DFT results

formula & space group & system & functional & remark & result \\
\hline
Nb$_4$MoSSe$_9$ & R3m & Sb-for-Se substitution (site 8 of 9), 3.7% Sb doping & rVV10 & - & D(E) averaged from about 0.4 eV below to about 0.4 eV above E$_F$ 0.630 states/eV per atom; electron spin polarization in an energy window around E$_F$ -1.50 %; maximum local spin moment 0.272 Bohr magnetons \\
NiAl$_2$O$_4$ & Fd-3m & - & r2SCAN+rVV10 & doubtful: the run may have ended in a false, metastable or unconverged electronic or spin state & D(E) averaged from about 0.4 eV below to about 0.4 eV above E$_F$ 0.426 states/eV per atom; electron spin polarization in an energy window around E$_F$ -100 % \\
Y3O4Cl & Cmcm & - & HSE06 & - & a-axis length 4.025 Å; cell length b 11.60 Å; lattice constant c 11.58 Å \\
La12InSn3 & P4/mmm & Ga substituting for Sn (site 1 of 2), 1 in 6 & PBEsol & - & D(E) averaged from about 0.4 eV below to about 0.4 eV above E$_F$ 1.173 states/eV per atom \\
Ta$_4$NbW$_5$ & P4/mmm & - & r2SCAN & - & mean atomic volume 16.8 A^3/atom \\
Hf$_3$ZrO$_8$ & P-42m & neutral O monovacancy (4-fold site), calculated in a cell of 24 atoms & HSE06 & - & calculated largest energy gap near the Fermi level 3.367 eV; calculated gap between the highest occupied and lowest unoccupied levels 2.238 eV \\
TaNb$_2$Mo$_3$ & Cmm2 & - & r2SCAN & - & mean atomic volume 16.7 A^3/atom \\
NbSiSe & P4/nmm & neutral Se monovacancy, calculated in a cell of 48 atoms & r2SCAN+SOC & - & D(E) averaged from about 0.4 eV below to about 0.4 eV above E$_F$ 0.407 states/eV per atom \\
YRu$_2$Ga$_2$B & P4/mmm & neutral Ga monovacancy, 24-atom supercell, elemental reference states & optB88-vdW & doubtful: it includes the strain energy of another functional's geometry & E$_{form}$ 2.16 eV \\
La3Si2C2 & I4/mmm & (100) surface, 9.5 Å film & r2SCAN & - & workfunction 3.24 eV \\
Fr$_4$OCl$_2$ & - & (100) slab, ca. 14 Å thick, in the ordered crystal's own setting & HSE06 & - & calculated band gap 1.34 eV \\
Ba2Pd2SeS3 & Pm & - & PBEsol & - & B$_0$ 44 GPa \\